{"compound": "MgZn2Se2S", "space_group": "Cmc2_1, no. 36", "method": "DD-r²SCANH with spin-orbit coupling", "excess of the least direct gap over the band gap by DD-r2SCANH [eV]": 0.00}
{"compound": "olivine-type Cd2GeO4", "method": "DD-r²SCANH with spin-orbit coupling", "excess of the least direct gap over the band gap by DD-r2SCANH [eV]": 0.00}
{"compound": "Cd4ZnS5", "space_group": "P63mc", "method": "DD-r²SCANH with spin-orbit coupling", "excess of the least direct gap over the band gap by DD-r2SCANH [eV]": 0.00}
{"compound": "Cu2MgSnS4", "space_group": "Pmn21", "method": "DD-r²SCANH with spin-orbit coupling", "excess of the least direct gap over the band gap by DD-r2SCANH [eV]": 0.00}
{"compound": "Ag4Bi2O5", "space_group": "Pnna, no. 52", "method": "DD-r²SCANH with spin-orbit coupling", "excess of the least direct gap over the band gap by DD-r2SCANH [eV]": 0.03}
{"compound": "SnSi2O6", "space_group": "C2/c, no. 15", "method": "DD-r²SCANH with spin-orbit coupling", "excess of the least direct gap over the band gap by DD-r2SCANH [eV]": 0.08}
{"compound": "SrMg2P2", "space_group": "P-3m1, no. 164", "method": "DD-r²SCANH with spin-orbit coupling", "excess of the least direct gap over the band gap by DD-r2SCANH [eV]": 0.88}
{"compound": "Ag3CuS2", "space_group": "I41/a", "method": "DD-r²SCANH with spin-orbit coupling", "excess of the least direct gap over the band gap by DD-r2SCANH [eV]": 0.00}